Calculated properties

According to r²SCAN, a V_S⁰ center (6-fold site) in magnesium chromium sulfide (Mg6CrS8) in Fm-3m, no. 225 (calculated in a cell of 30 atoms) has a mean outward relaxation of the nearest neighbours around the defect of 0.168 angstrom and a displacement d_max of the most displaced host atom of 0.177 angstrom.
At the r²SCAN level, a Cu_As⁰ center in palladium copper arsenide (Pd2CuAs) in Fm-3m, no. 225 (calculated in a cell of 32 atoms) shows a mean outward relaxation of the nearest neighbours around the defect of 0.036 angstrom and a displacement d_max of the most displaced host atom of 0.088 angstrom.
At the r²SCAN level, a neutral Zn vacancy in YSc2Zn in P4mm (32-atom cell) shows a mean outward relaxation of the nearest neighbours around the defect of -0.014 angstrom and a displacement d_max of the most displaced host atom of 0.089 angstrom.
At the r²SCAN+D3(BJ) level, a V_W⁰ center in ordered Ta0.5Nb0.5WS4 in P-6m2, no. 187 (calculated in a cell of 48 atoms) shows a mean outward relaxation of the nearest neighbours around the defect of 0.055 angstrom and a displacement d_max of the most displaced host atom of 0.106 angstrom.
According to r²SCAN, a V_Si⁰ center in tantalum niobium copper silicide (TaNb4Cu4Si4) in I4/m, no. 87 (calculated in a cell of 26 atoms) has a mean outward relaxation of the nearest neighbours around the defect of -0.045 angstrom and a displacement d_max of the most displaced host atom of 0.139 angstrom.
According to r²SCAN, a Cu_Sb⁰ center in CuSbF6 (copper(I) hexafluoroantimonate) in Fm-3m, no. 225 (calculated in a cell of 32 atoms) has a mean outward relaxation of the nearest neighbours around the defect of 0.212 angstrom and a displacement d_max of the most displaced host atom of 0.212 angstrom.
At the r²SCAN level, a V_Zn⁰ center (site 1 of 4) in Zn6S5Te in R3, no. 146 (calculated in a cell of 24 atoms) shows a mean outward relaxation of the nearest neighbours around the defect of -0.106 angstrom and a displacement d_max of the most displaced host atom of 0.358 angstrom.
At the r²SCAN level, a La_Ca⁰ center in calcium lanthanum telluride (CaLa4Te5) in I4/mmm, no. 139 (calculated in a cell of 50 atoms) shows a mean outward relaxation of the nearest neighbours around the defect of 0.055 angstrom and a displacement d_max of the most displaced host atom of 0.062 angstrom.
At the GGA-PBEsol level, a Ni_Co⁰ center in intermetallic CoNi4Cu3 in P2/m, no. 10 (calculated in a cell of 32 atoms) shows a mean outward relaxation of the nearest neighbours around the defect of 0.004 angstrom and a displacement d_max of the most displaced host atom of 0.031 angstrom.
At the r²SCAN level, a neutral Mg vacancy in Mg2Au4CuSn in R-3m (32-atom cell) shows a mean outward relaxation of the nearest neighbours around the defect of -0.092 angstrom and a displacement d_max of the most displaced host atom of 0.760 angstrom.
At the GGA-PBEsol level, a neutral Au vacancy in MnRh4AuGa2 in P4/mmm (32-atom cell) shows a mean outward relaxation of the nearest neighbours around the defect of -0.055 angstrom and a displacement d_max of the most displaced host atom of 0.123 angstrom.
At the r²SCAN level, a neutral Ti vacancy (site 3 of 4) in HfTi5C3 in C2/m (36-atom cell) shows a mean outward relaxation of the nearest neighbours around the defect of 0.110 angstrom and a displacement d_max of the most displaced host atom of 0.204 angstrom.